* (2×1)-reconstructed Si(100) surface with one H per dimer atom, to which 2.5 HF per nm² are then added, recoil ejection of SiF3 from the surface, 1.18 nm² cell, 0 K, initial velocity along the outward normal given to the whole SiF3 unit, which is anchored by 1 Si-Si bond and whose Si sits 0.93 Å below the top atom: PBEsol on r2SCAN geometries (remark: the same calculation in r2SCAN missed its lab check on differences between elements' cohesive energies) E_removal (neutral SiF3 to infinite separation, unrelaxed) 2.94 eV